When MoMnIrSi [F-43m] is calculated with PBEsol (remark: without LO-TO splitting), the top zone-centre optical mode is 309 cm-1.
We ran SevenNet-0 (machine-learned potential) on La$_{2}$Sc$_{2}$BiSb (lanthanum scandium bismuth antimonide) [No. 107] (remark: without LO-TO splitting) and found that its top zone-centre optical mode is 144 cm-1.
When In$_{2}$SeS [No. 31] is calculated with MACE-MPA-0+D3(BJ) (machine-learned potential) (remark: without LO-TO splitting), the top zone-centre optical mode is 282 cm-1.
We ran PET-OMAD-S (machine-learned potential) on intermetallic Sc$_{3}$Ru$_{2}$PdIn$_{3}$ [No. 189] (remark: without LO-TO splitting) and found that its top zone-centre optical mode is 232 cm-1.
When intermetallic Mg$_{6}$AuZn [No. 139] is calculated with MACE-MPA-0 (machine-learned potential) (remark: without LO-TO splitting), the top zone-centre optical mode is 223 cm-1.
We ran PBEsol on TiNbSi$_{4}$ (titanium niobium silicide) [No. 12] (remark: without LO-TO splitting) and found that its top zone-centre optical mode is 465 cm-1.
We ran SevenNet-l3i5 (machine-learned potential) on intermetallic V$_{3}$Mo$_{8}$ [No. 12] (remark: without LO-TO splitting) and found that its top zone-centre optical mode is 217 cm-1.
We ran PBEsol on Mg$_{4}$Pt$_{2}$GaSi (magnesium platinum gallium silicide) [No. 187] (remark: without LO-TO splitting) and found that its top zone-centre optical mode is 330 cm-1.
We ran rVV10 on TaNbAgS$_{4}$ (tantalum niobium silver sulfide) [No. 156] (remark: without LO-TO splitting) and found that its top zone-centre optical mode is 403 cm-1.
When HfZr$_{3}$N$_{2}$ (hafnium zirconium nitride) [No. 38] is calculated with MACE-MPA-0 (machine-learned potential) (remark: without LO-TO splitting), the top zone-centre optical mode is 463 cm-1.
We ran SevenNet-0 (machine-learned potential) on intermetallic TaMo$_{2}$ [No. 123] (remark: without LO-TO splitting) and found that its top zone-centre optical mode is 149 cm-1.
When intermetallic YRuRhSn [No. 216] is calculated with PBEsol (remark: without LO-TO splitting), the top zone-centre optical mode is 206 cm-1.